Simulation summary

Crystal; Symmetry; System; experiment; Theory; ΔEf [eV atom⁻¹]
tetragonal Pt8Cu5Al2; I-4; -; -; r2SCAN; -0.41
monoclinic Cr2BeP; P2_1/m; spin polarization neglected; -; r2SCAN; -0.14
cubic Sc2RhPd; Fm-3m; -; -; PBE; -0.94
MoSi2N4; P63/mmc; -; -; r2SCAN+rVV10; -1.16
tetragonal Mg3Rh5B2; P4/mbm; -; -; PBE; -0.56
triclinic Mg2Zr5O12; P1; spin polarization neglected; -; PBE; -3.23
hexagonal PbNb3S6; P6_3/mcm; -; -; r2SCAN; -1.23
monoclinic chromium(II) bromide (CrBr2); C2/m; -; formation enthalpy -72.2 kcal/mol, or -1.04 eV/atom (monoclinic, 298 K); r2SCAN+rVV10; -0.99
cubic Mn3Pt5; Im-3m; -; -; r2SCAN; -0.58
orthorhombic Ti3W3P2; Fmm2; -; -; PBE; -0.61
triclinic (POCl3)2(Cl2); P-1; -; -; r2SCAN+D4; -1.06
cubic Cs2ScGaBr6; Fm-3m; -; -; r2SCAN+rVV10; -1.76